## Si-I, N–S complex (N_Si–S_Si), net spin 0 μB at charge +1 and 1 μB at charge 0
HSE06 hybrid DFT results
remark: depends on the cell's size; such barriers missed their lab check, and real ones can be far lower
classical activation energy for electron capture at charge +1, from the CC diagram: 0.07 eV
electron capture barrier from Marcus theory (initial charge state +1): 0.04 eV

## β-Ga2O3 in C2/m, Hf–vacancy complex (Hf_Ga–v_O), on the Ga site with 6 O neighbours at a mean 2.00 Å and the O site with 4 Ga neighbours at a mean 2.01 Å, net spin 1 μB at charge +2 and 0 μB at charge +1, in a metastable form at charge +2 and +1
HSE06 hybrid DFT results
remark: one charge is never the lowest (negative U); the pair isn't bound at some charges; such barriers missed their lab check, and real ones can be far lower
classical activation energy for electron capture at charge +2, from the CC diagram: 0.13 eV
electron capture barrier from Marcus theory (initial charge state +2): 0.10 eV

## InGaZnO4 (indium gallium zinc oxide) in P2/m, Sn–Zn complex (Sn_Ga–Zn_Ga), with its cations ordered, net spin 1 μB at charge +1 and 0 μB at charge 0
HSE06 hybrid DFT results
remark: such barriers missed their lab check, and real ones can be far lower
classical activation energy for electron capture at charge +1, from the CC diagram: 0.54 eV

## hexagonal GaN, O–H complex (O_N–H_i), net spin 1 μB at charge +1 and 0 μB at charge 0, in a metastable form at charge 0
HISS results
remark: one charge is never the lowest (negative U); the pair isn't bound at some charges; such barriers missed their lab check, and real ones can be far lower
classical activation energy for electron capture at charge +1, from the CC diagram: 0.03 eV
electron capture barrier from Marcus theory (initial charge state +1): 0.03 eV
classical barrier for hole capture at charge state 0 (configuration-coordinate diagram): 2.27 eV
activation barrier for capture of a hole at charge 0, Marcus model: 1.61 eV

## wurtzite ZnO, Zn-site Ru (Ru_Zn), net spin 4 μB at charge +2 and 5 μB at charge +1, in a metastable form at charge +2
HSE06 hybrid DFT results
remark: a lower electronic state was found; one vibration describes it poorly; such barriers missed their lab check, and real ones can be far lower
classical activation energy for electron capture at charge +2, from the CC diagram: 0.11 eV
classical barrier for hole capture at charge state +1 (configuration-coordinate diagram): 0.15 eV

## diamond-cubic Ge in Fd-3m, Ga on Ge's site next to In on Ge's site, net spin 1 μB at charge -1 and 0 μB at charge -2
DD-r2SCAN results
remark: the pair isn't bound at some charges; such barriers missed their lab check, and real ones can be far lower
classical activation energy for electron capture at charge -1, from the CC diagram: 0.05 eV

## zircon-type HfSiO4, Hf-site Ti (Ti_Hf), net spin 0 μB at charge 0 and 1 μB at charge -1
r2SCAN meta-GGA results
remark: such barriers missed their lab check, and real ones can be far lower
classical activation energy for electron capture at charge 0, from the CC diagram: 0.86 eV
electron capture barrier from Marcus theory (initial charge state 0): 0.86 eV
classical barrier for hole capture at charge state -1 (configuration-coordinate diagram): 2.10 eV
activation barrier for capture of a hole at charge -1, Marcus model: 1.85 eV

## monoclinic HfO2 in P21/c, interstitial H next to interstitial O, net spin 0 μB at charge +1 and 1 μB at charge 0, in a metastable form at charge 0
HSE06 hybrid DFT results
remark: a lower electronic state was found; one charge is never the lowest (negative U); the host also self-traps holes; such barriers missed their lab check, and real ones can be far lower
classical barrier for hole capture at charge state 0 (configuration-coordinate diagram): 0.01 eV

## 3C-SiC, Si-site W (W_Si), net spin 1 μB at charge +1 and 2 μB at charge 0
r2SCAN meta-GGA results
remark: from an extrapolated curve; such barriers missed their lab check, and real ones can be far lower
classical activation energy for electron capture at charge +1, from the CC diagram: 0.00 eV
classical barrier for hole capture at charge state 0 (configuration-coordinate diagram): 1.03 eV

## monoclinic ZrO2, Zr-site Ga (Ga_Zr), net spin 2 μB at charge +1 and 1 μB at charge 0, in a metastable form at charge 0
DD-r2SCAN results
remark: the same atoms are lower as another defect; the host also self-traps holes; from an extrapolated curve; such barriers missed their lab check, and real ones can be far lower
classical barrier for hole capture at charge state 0 (configuration-coordinate diagram): 0.02 eV
activation barrier for capture of a hole at charge 0, Marcus model: 0.02 eV

## rutile SnO2, Sn-site Pd (Pd_Sn), net spin 1 μB at charge +1 and 0 μB at charge 0
DD-r2SCAN results
remark: the carrier changes its orbital on the way; such barriers missed their lab check, and real ones can be far lower
classical activation energy for electron capture at charge +1, from the CC diagram: 0.95 eV
electron capture barrier from Marcus theory (initial charge state +1): 1.10 eV
activation barrier for capture of a hole at charge 0, Marcus model: 0.01 eV

## cubic Sc2O3 in Ia-3, vacancy of O, net spin 0 μB at charge 0 and 1 μB at charge -1
HISS results
remark: such barriers missed their lab check, and real ones can be far lower
classical activation energy for electron capture at charge 0, from the CC diagram: 0.04 eV
electron capture barrier from Marcus theory (initial charge state 0): 0.04 eV